First-principles data

Formula	Case	Theory	Remark	Result
MgCp2 adsorbed on Ge(100)-(2×1), with one Cl on each dimer atom	coverage 0.78 per nm², intact	HSE06-D3//r2SCAN+rVV10	not checked against measurements; at best metastable, as a reacted form is lower in r2SCAN+rVV10	adsorption energy (negative if bound) -0.52 eV
SiHCl3 precursor or reactant on an unpassivated monoclinic ZrO2(-111) surface	coverage 0.75 per nm², intact	HSE06-D3//r2SCAN+rVV10	not checked against measurements; at best metastable, as a reacted form is lower in r2SCAN+rVV10	adsorption energy (negative if bound) -1.86 eV
CHF3 adsorbed on α-cristobalite SiO2(101) with 4.9 single silanols per nm²	coverage 0.61 per nm², intact	r2SCAN+rVV10	this method missed its lab check	adsorption energy (negative if bound) -0.33 eV
SiH3Cl adsorbed on Si-terminated IrSi(011) (axes b < a < c)	-	RPBE//rev-vdW-DF2	the same calculation in rev-vdW-DF2 missed its lab check; some starts fell apart, so it may be short-lived	adsorption energy E_ads (negative = bound) 0.20 eV; ΔE_f (vs. SiH4(g), HCl(g), H2(g)) -0.48 eV
SiH4 adsorbed on the CO-precovered Si-terminated CoSi2(111) surface (3.6 CO/nm²)	1.12 nm² cell	r2SCAN+rVV10//rev-vdW-DF2	the same calculation in rev-vdW-DF2 missed its lab check on clean surfaces	adsorption energy E_ads (negative = bound) -0.27 eV; change in adsorption energy relative to the clean surface (positive = weaker binding) -0.07 eV
PhEt adsorbed on Mo(110) precovered with 8.0 O per nm²	1.12 nm² cell, PhEt: ethylbenzene	rev-vdW-DF2	this method missed its lab check on clean surfaces; the layer rearranges into a higher form than its reference, and a lower one may exist	adsorption energy E_ads (negative = bound) -2.13 eV; change in adsorption energy relative to the clean surface (positive = weaker binding) 0.52 eV
SiH4 adsorbed on β-Si3N4(0001) with 6.0 F and 6.0 NH per nm²	coverage 0.67 per nm², intact	RPBE-D3//r2SCAN+rVV10	not checked against measurements	adsorption energy (negative if bound) -0.25 eV
adsorbed N on the (2×1)-reconstructed Si(100) surface with each dimer atom capped by one H	coverage 0.85 per nm²	r2SCAN+rVV10	not checked against measurements; the gap nearly closes, so it's sensitive to the cell and method; a bond of the surface opens	adsorption energy (negative if bound) -4.56 eV; adsorption energy relative to ½ N2 0.23 eV
O2 adsorbed on Ir(111) already carrying 2.9 CH2CHCH2 adsorbates per square nanometre	1.03 nm² cell	rev-vdW-DF2	this method missed its lab check on clean surfaces	adsorption energy E_ads (negative = bound) -1.83 eV; change in adsorption energy relative to the clean surface (positive = weaker binding) -0.23 eV
Ru(dmbd)(CO)3 adsorbed on Ru(0001) precovered with 10.1 H per nm²	1.59 nm² cell, dmbd: 2,3-dimethylbutadiene	optB88-vdW//rev-vdW-DF2	the same calculation in rev-vdW-DF2 missed its lab check on clean surfaces; the search may have missed a lower arrangement of the layer	adsorption energy E_ads (negative = bound) -3.04 eV
Al(CH3)2F(ads) on RuAl(100) with Al termination	-	optB88-vdW//rev-vdW-DF2	the same calculation in rev-vdW-DF2 missed its lab check	adsorption energy E_ads (negative = bound) -1.93 eV; reaction energy to form it from solid aluminum and gaseous CH4, HF and H2 -2.27 eV
Sb(SiMe3)3 adsorbed on bare Cu(111)	coverage 0.67 per nm², intact	r2SCAN+rVV10	this method missed its lab check	adsorption energy (negative if bound) -2.16 eV
Ti(OMe)4 adsorbed on amorphous Al2O3 with 7.2 OH per nm²	coverage 0.90 per nm², intact	ωB97M-V//r2SCAN+rVV10	not checked against measurements; one small patch, and a learned potential made the glass; counts from the monomer, though the vapour can be largely dimers; the surface is metastable, as it has a lower form	adsorption energy (negative if bound) -2.02 eV
CO on a chlorinated rutile TiO2(110) slab with 2.6 terminal and 2.6 bridging Cl per square nanometre	coverage 0.87 per nm², intact	r2SCAN+rVV10	not checked against measurements; depends on the slab's thickness	adsorption energy (negative if bound) -0.62 eV
AlMe2Cl adsorbed on fluorinated MgO(111), with 13.1 bridging F per nm²	coverage 1.09 per nm², intact	r2SCAN+rVV10	not checked against measurements; counts from the monomer, though the vapour can be largely dimers	adsorption energy (negative if bound) -0.48 eV
CH2F2 on hydroxylated monoclinic HfO2(-111) with 2.3 terminal and 2.3 bridging OH per nm²	coverage 0.76 per nm², intact	ωB97M-V//r2SCAN+rVV10	not checked against measurements	adsorption energy (negative if bound) -0.78 eV